{"formula": "fluorinated wurtzite ZnO(10-10) (F coverage 11.9 nm⁻²)", "case": "surface O atom (bonded to 2 Zn, and to Ta of the adsorbate; 1.4 Å below the adsorbate-free surface's top heavy atom) beside reacted TaCl5 (split into Cl4Ta (on F, O and Zn) and Cl (on Zn)), coverage 0.75 per nm²", "xc": "PBEsol ΔSCF on r2SCAN+rVV10 geometries", "remark": "its lab check passed, but had no case like this; the surface is metastable, as it has a lower form; other products may be lower", "O 1s BE (vs. E_vac of the adsorbate-free surface, one-point calibration to experiment) [eV]": 538.18, "O 1s binding energy shift relative to the substrate peak [eV]": 0.99}
{"formula": "splitting of surface-bound Si2H6 into 2 surface-bound SiH3 fragments on molybdenum(321) with a pre-existing bromine coverage of 6.3 atoms per nm²", "case": "1.11 nm² cell", "xc": "optB88-vdW//rev-vdW-DF2", "remark": "not checked against measurements; an adsorbed state may be short-lived; it may split as it lands; the layer rearranges into a higher form than its reference, and a lower one may exist", "reaction energy with each species adsorbed separately [eV]": -1.98}
{"formula": "an extra F atom in amorphous Hf41Si11N48", "case": "in one cell, at the highest saddle of the easiest endless path, with nearby atoms Si 1.79, Hf 2.09, N 2.66 Å away, without zero-point energy", "xc": "r2SCAN meta-GGA", "remark": "not checked against measurements; for H in metallic glasses such barriers are mostly above the measured ones; a learned potential made the glass", "permeation activation energy E_P per atom with respect to F2 gas [eV]": -2.41, "activation energy for diffusion [eV]": 3.64}
{"formula": "amorphous InGaZnO_x (In/Ga/Zn molar ratio 2/1/2)", "case": "Zn atom (bonded to 4 O; 2.83 Å from the defect) at an O vacancy holding one H (charge +1; as H on metal; the missing O was bonded to 2 In and 1 Zn; nearest metals In at 2.1 Å, Zn at 2.5 Å, Zn at 2.6 Å, In at 2.7 Å and Zn at 3.2 Å)", "xc": "r2SCAN meta-GGA", "remark": "such values missed their lab check; a learned potential made the glass", "⁶⁷Zn C_Q [MHz]": -23.3, "quadrupolar asymmetry parameter η_Q": 0.50}